DFT results

When Nb2RhAu2(110) (Immm) (9.3 Å film) is calculated with HSE06, the WF is 4.82 eV.
When Sc substituting for Ti in anatase TiO2 (I41/amd) (1 in 10) is calculated with HSE06, the theoretical largest gap near EF is 3.715 eV and the theoretical E_LUMO − E_HOMO is 0.000 eV. Experiment gives undoped TiO2 (anatase, I41/amd) a band gap of 3.2 eV (bulk value).
We ran N12 on K2TlFeO4 (I-4) (remark: not the ground state) and found that its theoretical bandgap is 0.00 eV.
When Ca2Ru3O8(110) (C2/m) (14.9 Å film) is calculated with MACE-MPA-0 (machine-learned potential), the E_surf is 0.91 J m⁻².
We ran PBEsol on P substituting for S (next to 3 Al and 1 Zn) in ZnAl5S8 (F-43m) (1 in 32) and found that its N(E) within ~0.4 eV of EF is 0.146 states/eV per atom.
When the (110) surface of Ca4Mg (I4/m) (20.3 Å film) is calculated with r2SCAN, the E_surf is 0.54 J m⁻².
When ZrRuIn(010) (Cmcm) (11.8 Å film) is calculated with HSE06, the theoretical bandgap is 0.00 eV.
When YNiZnSi2 (I-4m2) is calculated with HSE06 (remark: doubtful: it includes the strain energy of another functional's geometry), the E_f is -0.70 eV per atom.
We ran DD-r2SCANH on an As substitutional on P (As_P) (site 1 of 2) in P2WO8 (C2/m) (25% As) and found that its theoretical largest gap near EF is 5.109 eV and its theoretical E_LUMO − E_HOMO is 5.109 eV.
When a neutral Al vacancy in CaAu8Al4 (C2/m) (26-atom cell) is calculated with r2SCAN, the N(E) within ~0.4 eV of EF is 0.330 states/eV per atom.
We ran PET-MAD-S 1.6 (machine-learned potential) on Fr5AuBr4 (I4/mmm) and found that its E_f is -1.61 eV per atom.
We ran r2SCAN+D3(BJ) on Ag substituting for Bi (site 2 of 3) in nevskite (BiSe) (P-3m1) (1 in 18) (remark: doubtful) and found that its ΔE_sub is 0.82 eV.
We ran r2SCAN on KTlLiRhF6 (F-43m) and found that its theoretical bandgap is 2.34 eV.
We ran HSE06 on a neutral Te vacancy defect (Vac_Te) in a sheet of ZrSeTe (36-atom cell) and found that its WF is 4.73 eV.
When In substituting for Hf in HfZr2SnSe8 (P-3m1) (1 in 4) is calculated with r2SCAN+D3(BJ), the lattice parameter a is 3.799 angstrom, the lattice parameter c is 24.59 angstrom, the ⟨dNN⟩ (dopant site, 6-fold coordination) is 2.743 angstrom and the ΔV_atom/V_atom is -0.251 %.
When BaSrPdAg(110) (F-43m) (16.2 Å film) is calculated with MS1, the N(E) within ~0.2 eV of EF is 0.668 states/eV per atom.
We ran HSE06 on a neutral Te vacancy in Y3GeTe2 (Immm) (30-atom cell) and found that its N(E) within ~0.4 eV of EF is 0.311 states/eV per atom.
When TaMo3CN (Imm2) is calculated with PBEsol, the V/N is 12.2 A^3/atom.
We ran r2SCAN on AuCoS2(11-20) (P63/mmc) (5.0 Å film) and found that its E_surf is 0.93 J m⁻².
When substitutional Rb on the K site (site 2 of 2) in CaHfK2Se4 (P2/m) (1 in every 8 substituted) is calculated with HSE06, the theoretical largest gap near EF is 1.744 eV and the theoretical E_LUMO − E_HOMO is 1.744 eV.
We ran DD-r2SCANH on GaAl5N4P2 (Cm) and found that its theoretical largest gap near EF is 1.564 eV and its theoretical E_LUMO − E_HOMO is 1.564 eV.
When Pt6Ni5P(001) (Immm) (11.5 Å film) is calculated with r2SCAN+rVV10, the theoretical bandgap is 0.00 eV.
When Ni5Si (Cmmm) is calculated with PET-OMat-S (machine-learned potential), the lowest optical phonon frequency at Γ (imaginary shown as negative) is 175.7 cm⁻¹.
When Ca3Ir2Ge4(010) (C2/m) (6.4 Å film) is calculated with PBEsol, the WF is 3.90 eV.